At the vdW-DF2 level, Nb8Au [I4/mmm] shows an average volume per atom of 19.3 A^3/atom. At the DFT (PBEsol) level, MnAg$_2$ [P4/nmm, no. 129] (remark: not the ground state) shows an average volume per atom of 15.5 A^3/atom. According to DFT (PBEsol), strontium triarsenide (SrAs$_3$) [C2/m, no. 12] has an average volume per atom of 24.9 A^3/atom. At the DFT (PBEsol) level, CdAl$_2$GeN$_4$ [I$\bar{4}$2m, no. 121] shows an average volume per atom of 11.7 A^3/atom. According to r2SCAN meta-GGA, In$_3$Ga$_2$Bi$_5$ [R3m, no. 160] has an average volume per atom of 36.0 A^3/atom. According to rVV10, Y2H2SeS3 [Pm] has an average volume per atom of 22.2 A^3/atom. At the DFT-LDA level, NaCdPSe$_4$ [I$\bar{4}$, no. 82] shows an average volume per atom of 28.2 A^3/atom. At the DFT (PBEsol) level, HgGa$_4$P$_4$Te [R3m, no. 160] (-3.6% (0001) biaxial strain) shows an average volume per atom of 21.3 A^3/atom. At the DFT (PBEsol) level, CsNa$_2$Au$_3$Br$_6$ [C2/m, no. 12] shows an average volume per atom of 39.2 A^3/atom. At the MACE-MPA-0 (machine-learned potential) level, AgNi$_4$Zn$_5$ [P4/mmm, no. 123] shows an average volume per atom of 12.9 A^3/atom. According to r2SCAN meta-GGA, BeHg$_2$STe$_2$ [P6$_3$mc, no. 186] has an average volume per atom of 27.8 A^3/atom. At the r2SCAN meta-GGA level, BaSrMo$_2$O$_8$ [Pm, no. 6] shows an average volume per atom of 16.4 A^3/atom. At the GFN1-xTB (tight binding) level, B$_5$N$_3$PAs [Imm2, no. 44] shows an average volume per atom of 8.4 A^3/atom. According to WC, Al$_2$SbAs [P4/mmm, no. 123] has an average volume per atom of 20.9 A^3/atom. At the r²SCAN+SOC level, Ca$_3$MgAg$_2$ [P4/mmm, no. 123] shows an average volume per atom of 27.1 A^3/atom. At the HSE06+D3(BJ) level, HfZrTiS6 [P3m1, No. 156] shows an average volume per atom of 20.2 A^3/atom. According to DFT-LDA, TiCuGa2 [P4/mmm] has an average volume per atom of 13.6 A^3/atom. At the DFT (PBEsol) level, ScHfIr$_2$ [C2/m, no. 12] shows an average volume per atom of 16.7 A^3/atom. According to r²SCAN+SOC, AlB2-type NbB2 [P6/mmm] has an average volume per atom of 9.2 A^3/atom. According to DFT (PBEsol), TiSi$_2$S$_6$ [P$\bar{3}$1m, no. 162] has an average volume per atom of 16.9 A^3/atom. At the MACE-MPA-0+D3(BJ) (machine-learned potential) level, SnSiO$_4$ [I4$_1$/a, no. 88] shows an average volume per atom of 9.9 A^3/atom. At the r²SCAN+SOC level, Zr$_2$CSb [P6$_3$/mmc, no. 194] shows an average volume per atom of 18.0 A^3/atom. According to MS-B86bl, TaCuSi$_2$ [P4/nmm, no. 129] has an average volume per atom of 13.8 A^3/atom. At the r2SCAN meta-GGA level, tungsten triselenide (WSe$_3$) [Pm$\bar{3}$m, no. 221] shows an average volume per atom of 29.8 A^3/atom.